| crystal | symmetry | method | absorption cross section per unit volume of a small sphere in water from 400 to 700 nm [μm²/μm³] | absorption cross section per unit volume of a small sphere in water from 700 to 1350 nm [μm²/μm³] |
|---|---|---|---|---|
| tetragonal Al$_{2}$Ni$_{9}$Ta | No. 123 | DFT (r2SCAN) | 13 | 2.3 |
| Ba3Al3Si2 | Cmcm | DFT (r2SCAN) | 15 | 6.5 |
| Y3Co2Ni | P4/mmm | DFT (r2SCAN) | 16 | 7.2 |
| Sc12Ni6Bi | Im-3 | DFT (r2SCAN) | 16 | 5.6 |
| ZrNiAs | P-6m2 | DFT (r2SCAN) | 13 | 5.3 |
| hexagonal Rh$_{12}$Mg$_{2}$B$_{7}$ | No. 174 | DFT (r2SCAN) | 15 | 3.9 |
| Am3Si4 | Immm | DFT (r2SCAN) | 14 | 5.3 |
| orthorhombic Ni$_{2}$Y$_{6}$Sb | No. 71 | DFT (r2SCAN) | 18 | 6.5 |
| rhombohedral Pt$_{6}$PdSr$_{3}$B$_{2}$ | No. 166 | DFT (r2SCAN) | 20 | 4.2 |
| BaRhSn | P4/nmm | DFT (r2SCAN) | 22 | 5.1 |
| rhombohedral SnAg$_{4}$P$_{10}$ | No. 160 | DFT (r2SCAN) | 6.2 | 1.3 |
| Sr2Ru3B5 | C2 | DFT (r2SCAN) | 13 | 6.1 |
| monoclinic Ga$_{2}$In$_{4}$La$_{3}$ | No. 12 | DFT (r2SCAN) | 14 | 5.9 |
| orthorhombic SnLaGe | No. 63 | DFT (r2SCAN) | 16 | 5.6 |
| monoclinic PdYBaSe$_{3}$ | No. 11 | r2SCAN+rVV10 | 6.1 | 3.2 |
| orthorhombic Ir$_{2}$Eu$_{2}$GeC | No. 71 | DFT (r2SCAN) | 21 | 6.7 |